Computed values

compound & symmetry & method & remark & density of electronic states g(E) within roughly 0.2 eV on either side of the Fermi level [states/eV per atom] & mean magnitude of the group velocity on the Fermi surface [10⁵ m/s] & electron spin polarization in an energy window around EF [%] \\
\hline
Mg3Dy & Fm-3m & LDA & not the ground state; doubtful: the run may have ended in a false, metastable or unconverged electronic or spin state & 4.681 & 0.613 & -92.13 \\